Computed values

At the r²SCAN level, TiCu₉In₂ intermetallic (space group R3̄m) shows an electrons per atom (filled shells, Ti 3d) of 2.9, a band centre from the Fermi level (filled shells, Ti 3d) of -1.49 eV, an electrons per atom (filled shells, Cu 3d) of 9.8, a band centre from the Fermi level (filled shells, Cu 3d) of -3.13 eV, an electrons per atom (filled shells, In 5s) of 1.2 and a band centre from the Fermi level (filled shells, In 5s) of -5.95 eV. According to r²SCAN, the lutetium cobalt silicide Lu₂Co₃Si₅ (space group C2/c) has an electrons per atom (filled shells, Lu 5d) of 2.5, a band centre from the Fermi level (filled shells, Lu 5d) of -3.53 eV, an electrons per atom (filled shells, Lu 4f) of 14, a band centre from the Fermi level (filled shells, Lu 4f) of -4.73 eV, an electrons per atom (filled shells, Co 3d) of 8.0 and a band centre from the Fermi level (filled shells, Co 3d) of -2.20 eV. At the r2SCAN+rVV10 level, CsRbCdBr4 (space group P21/m) shows an electrons per atom (filled shells, Cs 5p) of 6.0, a band centre from the valence band top (filled shells, Cs 5p) of -6.72 eV, an electrons per atom (filled shells, Rb 4p) of 6.0, a band centre from the valence band top (filled shells, Rb 4p) of -9.37 eV, an electrons per atom (filled shells, Cd 4d) of 10 and a band centre from the valence band top (filled shells, Cd 4d) of -7.13 eV. At the r²SCAN level, the niobium gold tin carbide Nb₄AuSnC₂ (space group P6̄m2) shows an electrons per atom (filled shells, Nb 4d) of 4.1, a band centre from the Fermi level (filled shells, Nb 4d) of -3.20 eV, an electrons per atom (filled shells, Au 5d) of 9.5, a band centre from the Fermi level (filled shells, Au 5d) of -4.69 eV, an electrons per atom (filled shells, Sn 5s) of 1.4 and a band centre from the Fermi level (filled shells, Sn 5s) of -8.07 eV. At the r²SCAN level, TiPd₄Cu intermetallic (space group C2/m) shows an electrons per atom (filled shells, Ti 3d) of 2.6, a band centre from the Fermi level (filled shells, Ti 3d) of -2.67 eV, an electrons per atom (filled shells, Pd 4d) of 9.3, a band centre from the Fermi level (filled shells, Pd 4d) of -3.06 eV, an electrons per atom (filled shells, Cu 3d) of 9.7 and a band centre from the Fermi level (filled shells, Cu 3d) of -2.55 eV. According to r²SCAN, La2HgO2S2 (space group P42/nmc) has an electrons per atom (filled shells, O 2p) of 4.7, a band centre from the valence band top (filled shells, O 2p) of -2.41 eV, an electrons per atom (filled shells, S 3p) of 4.9 and a band centre from the valence band top (filled shells, S 3p) of -1.70 eV. At the r²SCAN level, the titanium vanadium antimonide Ti₃V₃Sb₂ (space group R32) shows an electrons per atom (filled shells, Sb 5p) of 3.8 and a band centre from the Fermi level (filled shells, Sb 5p) of -4.26 eV. At the r²SCAN level, Zr₄PN₂ (space group Cmcm) shows an electrons per atom (filled shells, Zr 4d) of 2.8, a band centre from the Fermi level (filled shells, Zr 4d) of -3.01 eV, an electrons per atom (filled shells, P 3p) of 3.7, a band centre from the Fermi level (filled shells, P 3p) of -4.49 eV, an electrons per atom (filled shells, N 2p) of 4.1 and a band centre from the Fermi level (filled shells, N 2p) of -5.05 eV. According to r²SCAN, ordered YAu₂In₀.₅Al₁.₅ (space group P4̄m2) has an electrons per atom (filled shells, In 5p) of 2.4, a band centre from the Fermi level (filled shells, In 5p) of -3.44 eV, an electrons per atom (filled shells, Al 3p) of 2.5 and a band centre from the Fermi level (filled shells, Al 3p) of -3.32 eV. According to r2SCAN+rVV10, MgZrSe3 (space group P21/m) has an electrons per atom (filled shells, Zr 4d) of 2.7, an electrons per atom (filled shells, Se 4p) of 4.8 and a band centre from the valence band top (filled shells, Se 4p) of -2.36 eV. At the r²SCAN level, CeIrAl intermetallic (space group Pnma) shows an electrons per atom (filled shells, Al 3p) of 1.9 and a band centre from the Fermi level (filled shells, Al 3p) of -3.00 eV. According to r²SCAN, LaAg₆Zn₆ intermetallic (space group Immm) has an electrons per atom (filled shells, Zn 3d) of 10 and a band centre from the Fermi level (filled shells, Zn 3d) of -7.63 eV. According to r²SCAN, the barium magnesium tantalum oxide Ba₂MgTaO₆ (space group Fm3̄m) has an electrons per atom (filled shells, Ba 5p) of 5.9, a band centre from the Fermi level (filled shells, Ba 5p) of -10.18 eV, an electrons per atom (filled shells, Ta 5d) of 2.4, a band centre from the Fermi level (filled shells, Ta 5d) of -3.11 eV, an electrons per atom (filled shells, O 2p) of 5.1 and a band centre from the Fermi level (filled shells, O 2p) of -1.72 eV. According to r2SCAN+U, the lithium iron titanium oxide Li₅Fe₅Ti₂O₁₂ (space group C2) has an electrons per atom (filled shells, Fe 3d) of 6.1, a band centre from the valence band top (filled shells, Fe 3d) of -4.15 eV, an electrons per atom (filled shells, Ti 3d) of 1.9, a band centre from the valence band top (filled shells, Ti 3d) of -4.99 eV, an electrons per atom (filled shells, O 2p) of 5.2 and a band centre from the valence band top (filled shells, O 2p) of -4.18 eV. At the r²SCAN level, CsAcTa2O7 (space group P4/mmm) shows an electrons per atom (filled shells, Ta 5d) of 2.4, a band centre from the valence band top (filled shells, Ta 5d) of -3.53 eV, an electrons per atom (filled shells, O 2p) of 4.9 and a band centre from the valence band top (filled shells, O 2p) of -2.18 eV. At the r²SCAN level, Pd₂Au₂In₃ intermetallic (space group Cmmm) shows an electrons per atom (filled shells, Pd 4d) of 9.4, a band centre from the Fermi level (filled shells, Pd 4d) of -3.32 eV, an electrons per atom (filled shells, Au 5d) of 9.7, a band centre from the Fermi level (filled shells, Au 5d) of -4.77 eV, an electrons per atom (filled shells, In 5s) of 1.1 and a band centre from the Fermi level (filled shells, In 5s) of -6.63 eV. According to r²SCAN, In₂TeO₆ (space group Pnnm) has an electrons per atom (filled shells, In 5s) of 0.5, a band centre from the valence band top (filled shells, In 5s) of -4.82 eV, an electrons per atom (filled shells, In 5p) of 0.7, a band centre from the valence band top (filled shells, In 5p) of -3.07 eV, an electrons per atom (filled shells, Te 5s) of 0.7 and a band centre from the valence band top (filled shells, Te 5s) of -8.95 eV. According to r²SCAN, La₂Pd₄AgGa₃ intermetallic (space group P4̄m2) has an electrons per atom (filled shells, Ag 4d) of 9.8, a band centre from the Fermi level (filled shells, Ag 4d) of -5.03 eV, an electrons per atom (filled shells, Ga 4s) of 1.2, a band centre from the Fermi level (filled shells, Ga 4s) of -6.56 eV, an electrons per atom (filled shells, Ga 4p) of 2.1 and a band centre from the Fermi level (filled shells, Ga 4p) of -2.68 eV. According to r²SCAN, ScRhO3 (space group P21/c) has an electrons per atom (filled shells, Sc 3d) of 1.2, a band centre from the valence band top (filled shells, Sc 3d) of -4.37 eV, an electrons per atom (filled shells, Rh 4d) of 7.3, a band centre from the valence band top (filled shells, Rh 4d) of -2.63 eV, an electrons per atom (filled shells, O 2p) of 4.9 and a band centre from the valence band top (filled shells, O 2p) of -4.29 eV. According to r²SCAN, Ba6PtAu2In (space group R3) has an electrons per atom (filled shells, Ba 5p) of 6.0, a band centre from the Fermi level (filled shells, Ba 5p) of -14.41 eV, an electrons per atom (filled shells, Pt 5d) of 9.5, a band centre from the Fermi level (filled shells, Pt 5d) of -3.00 eV, an electrons per atom (filled shells, Au 5d) of 9.9 and a band centre from the Fermi level (filled shells, Au 5d) of -4.81 eV. At the r²SCAN level, YPd intermetallic (space group Pnma) shows an electrons per atom (filled shells, Y 4d) of 1.9, a band centre from the Fermi level (filled shells, Y 4d) of -2.25 eV, an electrons per atom (filled shells, Pd 4d) of 9.3 and a band centre from the Fermi level (filled shells, Pd 4d) of -3.44 eV. At the r²SCAN level, the strontium rhodium platinum arsenide Sr₂RhPt₃As₄ (space group P4̄m2) shows an electrons per atom (filled shells, Rh 4d) of 8.4, a band centre from the Fermi level (filled shells, Rh 4d) of -2.36 eV, an electrons per atom (filled shells, Pt 5d) of 8.9, a band centre from the Fermi level (filled shells, Pt 5d) of -3.85 eV, an electrons per atom (filled shells, As 4s) of 1.7 and a band centre from the Fermi level (filled shells, As 4s) of -11.75 eV. According to r²SCAN, the iridium boride IrB₃ (space group P6̄m2) has an electrons per atom (filled shells, Ir 5d) of 7.7, a band centre from the Fermi level (filled shells, Ir 5d) of -4.45 eV, an electrons per atom (filled shells, B 2p) of 2.4 and a band centre from the Fermi level (filled shells, B 2p) of -6.61 eV. At the r2SCAN+rVV10 level, LaYAu₂Bi₄ intermetallic (space group P4mm) shows an electrons per atom (filled shells, Au 5d) of 9.7, a band centre from the Fermi level (filled shells, Au 5d) of -4.75 eV, an electrons per atom (filled shells, Bi 6s) of 1.8, a band centre from the Fermi level (filled shells, Bi 6s) of -11.05 eV, an electrons per atom (filled shells, Bi 6p) of 3.4 and a band centre from the Fermi level (filled shells, Bi 6p) of -2.81 eV. According to r2SCAN+rVV10, C₁₃H₁₈ClNO₂S (space group P1̄) has an electrons per atom (filled shells, N 2p) of 3.9, a band centre from the valence band top (filled shells, N 2p) of -4.50 eV, an electrons per atom (filled shells, S 3p) of 1.5, a band centre from the valence band top (filled shells, S 3p) of -6.93 eV, an electrons per atom (filled shells, Cl 3p) of 5.2 and a band centre from the valence band top (filled shells, Cl 3p) of -2.01 eV. According to r2SCAN+rVV10, the rubidium neptunium plutonium selenide Rb₄Np₃PuSe₈ (space group R3̄m) has an electrons per atom (filled shells, Rb 4p) of 6.0, a band centre from the valence band top (filled shells, Rb 4p) of -11.82 eV, an electrons per atom (filled shells, Np 6d) of 1.9, an electrons per atom (filled shells, Np 5f) of 4.2, a band centre from the valence band top (filled shells, Np 5f) of -0.71 eV and an electrons per atom (filled shells, Pu 6d) of 2.0. At the r2SCAN+rVV10 level, CrSeS (space group P2₁/m) shows an electrons per atom (filled shells, Cr 3d) of 4.8, a band centre from the Fermi level (filled shells, Cr 3d) of -2.26 eV, an electrons per atom (filled shells, Se 4p) of 4.3, a band centre from the Fermi level (filled shells, Se 4p) of -2.64 eV, an electrons per atom (filled shells, S 3p) of 4.5 and a band centre from the Fermi level (filled shells, S 3p) of -3.17 eV. According to r²SCAN, HfTi₂NiRh₂Al₃ (space group Amm2) has an electrons per atom (filled shells, Hf 5d) of 3.0, a band centre from the Fermi level (filled shells, Hf 5d) of -2.73 eV, an electrons per atom (filled shells, Ti 3d) of 2.8, a band centre from the Fermi level (filled shells, Ti 3d) of -2.00 eV, an electrons per atom (filled shells, Ni 3d) of 8.9 and a band centre from the Fermi level (filled shells, Ni 3d) of -2.31 eV. According to r²SCAN, the silver cobalt chromium selenide AgCoCr₄Se₈ (space group F4̄3m) has an electrons per atom (filled shells, Se 4p) of 4.6 and a band centre from the Fermi level (filled shells, Se 4p) of -2.83 eV. According to r²SCAN, TaPdAu₄ intermetallic (space group C2/m) has an electrons per atom (filled shells, Ta 5d) of 4.0, a band centre from the Fermi level (filled shells, Ta 5d) of -3.10 eV, an electrons per atom (filled shells, Pd 4d) of 9.4, a band centre from the Fermi level (filled shells, Pd 4d) of -2.68 eV, an electrons per atom (filled shells, Au 5d) of 9.6 and a band centre from the Fermi level (filled shells, Au 5d) of -5.04 eV. At the r²SCAN level, the lanthanum cobalt phosphide LaCo₃P₂ (space group Pmmn) shows an electrons per atom (filled shells, La 5d) of 2.5, a band centre from the Fermi level (filled shells, La 5d) of -3.30 eV, an electrons per atom (filled shells, La 4f) of 0.3, a band centre from the Fermi level (filled shells, La 4f) of -1.97 eV, an electrons per atom (filled shells, Co 3d) of 7.9 and a band centre from the Fermi level (filled shells, Co 3d) of -1.99 eV. According to r²SCAN, CsCo2As2 (space group I4/mmm) has an electrons per atom (filled shells, Cs 5p) of 5.9, a band centre from the Fermi level (filled shells, Cs 5p) of -10.08 eV, an electrons per atom (filled shells, Co 3d) of 8.0, a band centre from the Fermi level (filled shells, Co 3d) of -2.19 eV, an electrons per atom (filled shells, As 4s) of 1.7 and a band centre from the Fermi level (filled shells, As 4s) of -11.78 eV.